Calculated properties

DFT-PBEsol predicts that TiMo₃S₂Se₆ (space group P3m1) has a density of states within about 0.4 eV of the Fermi level of 0.158 states/eV per atom.

r²SCAN+D3(BJ)-ATM+SOC gives ZrTa₃Si₄Te₄ (space group I4mm) (+2.4% biaxial strain in the (001) plane) a density of states within about 0.4 eV of the Fermi level of 0.356 states/eV per atom, an energy relative to the unstrained cell of 16.27 meV/atom and a mean in-plane stress, positive in tension of 4.793 GPa.

DFT-r2SCAN predicts that YLuZrP₃ (space group Cmcm) has a density of states within about 0.4 eV of the Fermi level of 0.258 states/eV per atom, a highest zone-centre vibration of the computed cell of 336.7 cm⁻¹ and an energy of mixing from Y2ZrP3 and Lu2ZrP3 in the I4/mmm structure of 4.225 meV/atom.

DFT-HSE06 predicts that NiPdAu₂Sb₈ (space group I4/mmm) has a density of states within about 0.4 eV of the Fermi level of 0.366 states/eV per atom.

DFT-r2SCAN gives iron dicarbide (space group Cmmm) (on the lattice of FeB2) a density of states within about 0.4 eV of the Fermi level of 0.347 states/eV per atom, a spin polarisation near the Fermi level of -67.83 % and a largest spin moment on one atom of 2.063 μB.

optB86b-vdW predicts that TaNbV2Al2 (space group Imm2) has a density of states within about 0.4 eV of the Fermi level of 0.877 states/eV per atom.

r²SCAN+rVV10 predicts that In₆P₃NSb₂ (space group P3m1) has a density of states within about 0.4 eV of the Fermi level of 0.095 states/eV per atom.

DFT-PBEsol predicts that Nb₃Fe₃Ni₃In₂Ga (space group Imm2) has a density of states within about 0.4 eV of the Fermi level of 0.729 states/eV per atom, a spin polarisation near the Fermi level of -5.54 %, a highest zone-centre vibration of the computed cell of 242.7 cm⁻¹, a largest spin moment on one atom of 1.296 μB and an energy of mixing from NbFeNiGa and NbFeNiIn in the F-43m structure of 3.559 meV/atom.

DFT-HSE06 predicts that YSe2 (space group P4/nmm) has a density of states within about 0.4 eV of the Fermi level of 0.124 states/eV per atom.

BEEF-vdW gives Pd₃Pt₃Ag₂ (space group C2/m) a density of states within about 0.4 eV of the Fermi level of 1.043 states/eV per atom.

DFT-PBEsol gives ZrVGe (space group P4/nmm) a density of states within about 0.4 eV of the Fermi level of 0.524 states/eV per atom and a highest zone-centre vibration of the computed cell of 314.0 cm⁻¹.

HSEsol gives CrAu₅ (space group Cmmm) a density of states within about 0.4 eV of the Fermi level of 0.211 states/eV per atom and a largest spin moment on one atom of 4.072 μB.

DFT-r2SCAN predicts that Ba2Sr2Mg4Si3Ge (space group I4mm) has a density of states within about 0.4 eV of the Fermi level of 0.096 states/eV per atom, a highest zone-centre vibration of the computed cell of 292.9 cm⁻¹ and an energy of mixing from BaSrMg2Si2 and BaSrMg2Ge2 in the P4mm structure of -0.398 meV/atom.

LDA (VWN) predicts that La₃YAl₈ (space group P3m1) has a density of states within about 0.4 eV of the Fermi level of 0.620 states/eV per atom.

DFT (LDA) gives In₂B₂As₃Sb (space group Cm) a density of states within about 0.4 eV of the Fermi level of 0.183 states/eV per atom.

DFT-HSE06 gives Ta3PdZn2 (space group P4/mmm) a density of states within about 0.4 eV of the Fermi level of 0.645 states/eV per atom.

DFT-HSE06 gives V₆Mo₃Al₂Zn (space group Immm) a density of states within about 0.4 eV of the Fermi level of 0.681 states/eV per atom, a shear modulus (Hill average) of 60.24 GPa, a Young's modulus (Hill average) of 164.4 GPa, a highest zone-centre vibration of the computed cell of 377.1 cm⁻¹, an energy of mixing from V2MoAl and V2MoZn in the Fm-3m structure of -1.444 meV/atom and a Poisson's ratio (Hill average) of 0.365.

BEEF-vdW predicts that Ti₂BiSb₃ (space group Fmm2) has a density of states within about 0.4 eV of the Fermi level of 0.523 states/eV per atom.

DFT-PBEsol predicts that Be₃Cu₅S₆Se₂ (space group P3m1) has a density of states within about 0.4 eV of the Fermi level of 0.475 states/eV per atom, a shear modulus (Hill average) of 30.19 GPa, a Young's modulus (Hill average) of 81.58 GPa, an elastic constant C11 of 123.5 GPa, an elastic constant C12 of 67.88 GPa and an elastic constant C13 of 69.11 GPa.

HSEsol gives Rh₃Pd₃Zn₃InGa₂ (space group Cmm2) a density of states within about 0.4 eV of the Fermi level of 0.247 states/eV per atom.

DFT (LDA) predicts that WTiZrSnS8 (space group P-1) has a density of states within about 0.4 eV of the Fermi level of 0.358 states/eV per atom.

DFT-PBEsol predicts that TiSnS₃Se (space group C2/m) has a density of states within about 0.4 eV of the Fermi level of 0.275 states/eV per atom, a shear modulus (Hill average) of 22.09 GPa, a Young's modulus (Hill average) of 55.91 GPa, a Poisson's ratio (Hill average) of 0.266, a longitudinal speed of sound in a polycrystal of 3.996 km/s and a transverse speed of sound in a polycrystal of 2.257 km/s.

DFT-PBEsol gives MoW₅Ru₂C₂N₂ (space group C2) a density of states within about 0.4 eV of the Fermi level of 0.570 states/eV per atom, a shear modulus (Hill average) of 130.8 GPa, a Young's modulus (Hill average) of 346.7 GPa, a highest zone-centre vibration of the computed cell of 780.2 cm⁻¹, an energy of mixing from Mo3RuCN and W3RuCN in the Imm2 structure of -8.987 meV/atom and a Poisson's ratio (Hill average) of 0.326.

DFT-r2SCAN gives Y₈Si₅C (space group I-4) (+1.2% biaxial strain in the (001) plane) a density of states within about 0.4 eV of the Fermi level of 0.343 states/eV per atom, an energy relative to the unstrained cell of 3.660 meV/atom and a mean in-plane stress, positive in tension of 2.033 GPa.